DFT results

According to r2SCAN+rVV10, γ-CuI [F-43m] has a shear modulus G of 15 GPa and a Young's modulus of 42 GPa.
At the r²SCAN level, Hf4CaN6 [C2/m] shows a shear modulus G of 126 GPa and a Young's modulus of 309 GPa.
According to GGA-PBEsol, In2Ti2N [R-3m] has a shear modulus G of 56 GPa and a Young's modulus of 145 GPa.
At the r²SCAN level, Ba3Sb2O8 [R-3m] shows a shear modulus G of 30 GPa and a Young's modulus of 79 GPa.
According to r2SCAN+rVV10, Cd2HgSe3 [Cc] has a shear modulus G of 14 GPa and a Young's modulus of 38 GPa.
According to r²SCAN, Pd8Sb3 [R-3c] has a shear modulus G of 35 GPa and a Young's modulus of 98 GPa.
At the r²SCAN level, Al24RuTi7 [P4/mmm] shows a shear modulus G of 97 GPa and a Young's modulus of 228 GPa.
According to r²SCAN, Zr4InGe7 [Pmm2] has a shear modulus G of 69 GPa and a Young's modulus of 169 GPa.